α-quartz SiO2; r2SCAN; a: 4.925 angstrom; lattice parameter c: 5.423 angstrom; vs experiment: a = 4.9, c = 5.39 Å (quartz)
orthorhombic Ga4InP2N2Sb (space group No. 44); WC (remark: doubtful: it includes the strain energy of another functional's geometry); formation energy: -0.19 eV/atom
triclinic InZn3CuS5 (space group No. 1), Si on the In site (site 1 of 2), 1 of 4 replaced; BLYP (remark: doubtful: the moment doesn't fit the electron count, so bands are partly filled on this k-mesh); M_tot per cell: 0.750 μ_B; maximum local spin moment: 0.263 μ_B
tetragonal InRhHf4 (110) (space group No. 123), 9.1 Å slab; r2SCAN; work function φ: 4.14 eV
cubic AlY3O (space group No. 221), neutral vacancy on the O sublattice, supercell of 40 atoms; r2SCAN; average nearest-neighbor outward relaxation at the defect site: 0.006 angstrom; largest host-atom relaxation distance: 0.007 angstrom
rhombohedral ordered Cd0.8Zn0.2Se (space group No. 160); r2SCAN; electron effective mass m*: 0.10 m_e
orthorhombic Al2BAs3 (010) (space group No. 44), 11.4 Å slab; HSE06; ionisation energy: 5.04 eV
tetragonal Pd5AuPt2 (space group No. 139); PET-OMAD-S (machine-learned potential); atomic volume: 14.9 A^3/atom
tetragonal Al4NiPt3Sr2 (space group No. 115), neutral vacancy on the Al sublattice (site 1 of 3), supercell of 30 atoms; HSE06; average DOS within approximately ±0.4 eV of the Fermi level: 0.389 states/eV per atom
A15 AuNb3, La on the Nb site, 4.17% La-doped; r2SCAN; a: 5.259 angstrom; ⟨dNN⟩ (dopant site, 14-fold coordination): 3.158 angstrom; relative change in mean atomic volume: 2.474 %
trigonal Cu2MgCaP2 (11-20) (space group No. 164), 7.9 Å slab; PET-OMAD-S (machine-learned potential); E_surf: 0.94 J/m^2
TaSi2 (space group P3112), Sn substituting for Ta, 1 in 9; r2SCAN; average DOS within approximately ±0.4 eV of the Fermi level: 0.298 states/eV per atom
1T-TiSe2, Mg on the Ti site, 1 of 9 replaced; rVV10; average DOS within approximately ±0.4 eV of the Fermi level: 0.318 states/eV per atom
orthorhombic Hf2BN (100) (space group No. 63), 8.3 Å slab; HSE06 (remark: doubtful: it includes the strain energy of another functional's geometry); E_surf: 2.87 J/m^2
NbPtB (space group Cmcm), neutral Nb vacancy, 30-atom cell, from the pure elements; r2SCAN; defect formation energy: 4.03 eV
In7GaAs4Sb4 (space group Pm); HSE06; theoretical gap between the highest occupied and lowest unoccupied levels: 0.019 eV
hexagonal Th7Te12 (space group No. 174), neutral N interstitial defect, Te-rich environment, 38 atoms per supercell; PBEsol; defect formation energy: -2.45 eV
rhombohedral VTa12 (space group No. 166), neutral vacancy on the Ta sublattice (16-fold site), supercell of 52 atoms; HISS; average DOS within approximately ±0.4 eV of the Fermi level: 0.687 states/eV per atom
Sr2MgSn (space group Fm-3m); PBEsol; bulk modulus: 29 GPa
2H-WTe2 (space group P63/mmc); rev-vdW-DF2; theoretical band gap: 0.78 eV; vs experiment: WTe2 (1T', 6-layer polytype): band gap = 0.06 eV (quantum spin Hall monolayer on bilayer graphene/6H-SiC, ARPES)
Mg2HfO4 (space group C2/m), (100) surface, 10.6 Å film; HSE06; ionisation energy: 7.36 eV
rhombohedral Al3Pd4Ti (space group No. 166); HSE06; average DOS within approximately ±0.2 eV of the Fermi level: 0.373 states/eV per atom
rhombohedral ordered In0.75Al0.25Sb (space group No. 160); HSE06 (remark: doubtful: it includes the strain energy of another functional's geometry); formation energy: -0.23 eV/atom
TiAu4 (space group C2/m), Sb substituting for Au, 1 in 24; r2SCAN; a: 9.217 angstrom; length of lattice vector b: 4.069 angstrom; lattice parameter c: 6.507 angstrom; ⟨dNN⟩ (dopant site, 12-fold coordination): 2.958 angstrom; relative change in mean atomic volume: 1.744 %